GGA-PBEsol predicts that BaLaTe2 [R-3m] has a D(E) averaged from about 0.2 eV below to about 0.2 eV above E_F of 0.503 states/eV per atom, an avg. Fermi velocity v_F of 5.051 10⁵ m/s, a G_H of 23.28 GPa, a Young's modulus E in the Hill approximation of 59.61 GPa, a c11 of 74.53 GPa and a c12 of 22.46 GPa. AM05 predicts that the (110) surface of Ba5Mg [P4/mmm] (9.2 Å film) has a D(E) averaged from about 0.2 eV below to about 0.2 eV above E_F of 1.168 states/eV per atom. DFT-LDA gives TiMnFePt intermetallic [F-43m, no. 216] a D(E) averaged from about 0.2 eV below to about 0.2 eV above E_F of 0.557 states/eV per atom, an avg. Fermi velocity v_F of 2.866 10⁵ m/s, an electron spin polarization in an energy window around E_F of 22.69 % and a largest single-site spin moment (m_max) of 3.151 μB. OFR2 gives ScHfN2 (scandium hafnium nitride) [P4/mmm, no. 123] a D(E) averaged from about 0.2 eV below to about 0.2 eV above E_F of 0.211 states/eV per atom and an avg. Fermi velocity v_F of 9.099 10⁵ m/s. HSE12 gives the (100) surface plane of Pt6Ag5 intermetallic [C2/m, no. 12] (22.1 Å film) a D(E) averaged from about 0.2 eV below to about 0.2 eV above E_F of 0.404 states/eV per atom. AM05 gives the (110) surface plane of TiTaW2 intermetallic [F-43m, no. 216] (11.2 Å film) a D(E) averaged from about 0.2 eV below to about 0.2 eV above E_F of 1.134 states/eV per atom. AM05 predicts that a (100) film of Zn2InAl2 (about 10 Å thick (on the ordered crystal's own axes)) (remark: doubtful) has a D(E) averaged from about 0.2 eV below to about 0.2 eV above E_F of 0.404 states/eV per atom. GGA-PBEsol predicts that Y2TeS(11-20) [P63/mmc, no. 194] (4.0 Å film) has a D(E) averaged from about 0.2 eV below to about 0.2 eV above E_F of 0.793 states/eV per atom. r²SCAN gives the (110) surface of Y4HfRh5 [P4/mmm] (9.4 Å film) a D(E) averaged from about 0.2 eV below to about 0.2 eV above E_F of 0.658 states/eV per atom. r²SCAN-L gives a (110) slab of WCu4Al3 intermetallic (about 8 Å thick, with Pt for the outermost Al) a D(E) averaged from about 0.2 eV below to about 0.2 eV above E_F of 0.478 states/eV per atom. GGA-PBEsol gives a (111) slab of Pd2Ni6N (palladium nickel nitride) (about 8 Å thick (on the ordered crystal's own axes), with Co for the outermost Ni) a D(E) averaged from about 0.2 eV below to about 0.2 eV above E_F of 1.499 states/eV per atom, an electron spin polarization in an energy window around E_F of -47.47 % and a largest single-site spin moment (m_max) of 1.610 μB. DFT-LDA predicts that the (110) surface plane of ScBiSe (scandium bismuth selenide) [P4/nmm, no. 129] (5.4 Å film) (remark: doubtful) has a D(E) averaged from about 0.2 eV below to about 0.2 eV above E_F of 0.611 states/eV per atom. HISS+SOC predicts that ZrNiAuAl intermetallic [P-3m1, no. 164] has a D(E) averaged from about 0.2 eV below to about 0.2 eV above E_F of 0.362 states/eV per atom. r²SCAN gives the (11-20) surface plane of MgY2S3 (magnesium yttrium sulfide) [P-3m1, no. 164] (7.6 Å film) a D(E) averaged from about 0.2 eV below to about 0.2 eV above E_F of 0.347 states/eV per atom. AM05 gives the (100) surface plane of MnAg3Se4 (manganese silver selenide) [I-42m, no. 121] (5.8 Å film) a D(E) averaged from about 0.2 eV below to about 0.2 eV above E_F of 0.353 states/eV per atom, an electron spin polarization in an energy window around E_F of 96.92 % and a largest single-site spin moment (m_max) of 2.627 μB. HSE predicts that the (11-20) surface of Mn2IrN [P-6m2] (11.9 Å film) has a D(E) averaged from about 0.2 eV below to about 0.2 eV above E_F of 0.288 states/eV per atom, an electron spin polarization in an energy window around E_F of 28.75 % and a largest single-site spin moment (m_max) of 3.833 μB. HSE predicts that the (11-20) surface plane of LaPtAs (lanthanum platinum arsenide) [P-6m2, no. 187] (10.8 Å film) has a D(E) averaged from about 0.2 eV below to about 0.2 eV above E_F of 0.195 states/eV per atom. DFT-LDA predicts that the (100) surface of BaMgZnGa2 [I-4m2] (4.5 Å film) has a D(E) averaged from about 0.2 eV below to about 0.2 eV above E_F of 0.521 states/eV per atom. r²SCAN predicts that a (11-20) film of BaPdP (about 8 Å thick (on the ordered crystal's own axes)) has a D(E) averaged from about 0.2 eV below to about 0.2 eV above E_F of 0.723 states/eV per atom. DFT-LDA gives a (110) slab of Mg2Sc3Ni2 intermetallic (about 11 Å thick (on the ordered crystal's own axes)) a D(E) averaged from about 0.2 eV below to about 0.2 eV above E_F of 1.116 states/eV per atom and a largest single-site spin moment (m_max) of 0.000 μB. HSE gives the (100) surface plane of Y4InSe3 (yttrium indium selenide) [I4/mmm, no. 139] (8.7 Å film) (remark: doubtful) a D(E) averaged from about 0.2 eV below to about 0.2 eV above E_F of 0.277 states/eV per atom. optB86b-vdW predicts that TiPd [P21/m] has a D(E) averaged from about 0.2 eV below to about 0.2 eV above E_F of 1.097 states/eV per atom and an avg. Fermi velocity v_F of 2.849 10⁵ m/s. PBEsol+D3(BJ) gives the (010) surface plane of InGa2Sb3 (indium gallium antimonide) [C2221, no. 20] (9.4 Å film) (remark: doubtful: the cells may differ in a second way, such as a distortion that only some of them made, so their differences needn't come from the stated change) a D(E) averaged from about 0.2 eV below to about 0.2 eV above E_F of 0.377 states/eV per atom. r²SCAN gives a (0001) slab of TaNi3 intermetallic (about 13 Å thick, with Fe for the outermost Ni) a D(E) averaged from about 0.2 eV below to about 0.2 eV above E_F of 0.749 states/eV per atom, an electron spin polarization in an energy window around E_F of -46.63 % and a largest single-site spin moment (m_max) of 2.411 μB. r²SCAN gives the (110) surface of VPd5Cu4 [P4/mmm] (8.5 Å film) a D(E) averaged from about 0.2 eV below to about 0.2 eV above E_F of 0.519 states/eV per atom, an electron spin polarization in an energy window around E_F of 29.10 % and a largest single-site spin moment (m_max) of 2.147 μB. r²SCAN predicts that Sn5As4P(100) [I4/mmm, no. 139] (8.0 Å film) (remark: doubtful) has a D(E) averaged from about 0.2 eV below to about 0.2 eV above E_F of 0.394 states/eV per atom. r²SCAN gives the (100) surface plane of MgZr2Sn intermetallic [I4/mmm, no. 139] (4.3 Å film) a D(E) averaged from about 0.2 eV below to about 0.2 eV above E_F of 1.569 states/eV per atom. HSE gives the (311) surface of L12 TiPt3 [Pm-3m] (3.5 Å film) a D(E) averaged from about 0.2 eV below to about 0.2 eV above E_F of 0.561 states/eV per atom. rev-vdW-DF2 predicts that a free-standing 2D crystal of Ge2Te3 [R-3m, no. 166] (1 layer) has a D(E) averaged from about 0.2 eV below to about 0.2 eV above E_F of 0.659 states/eV per atom. DFT-LDA gives Cd4S3Se(010) [C2/m, no. 12] (5.8 Å film) a D(E) averaged from about 0.2 eV below to about 0.2 eV above E_F of 0.413 states/eV per atom. DFT-LDA gives the (001) surface plane of CrAg8 intermetallic [I4/mmm, no. 139] (8.1 Å film) (remark: doubtful) a D(E) averaged from about 0.2 eV below to about 0.2 eV above E_F of 0.358 states/eV per atom and an electron spin polarization in an energy window around E_F of 6.96 %. r²SCAN+SOC predicts that the (001) surface of Zr2Ti2N3 [C2/m] (5.1 Å film) has a D(E) averaged from about 0.2 eV below to about 0.2 eV above E_F of 0.828 states/eV per atom.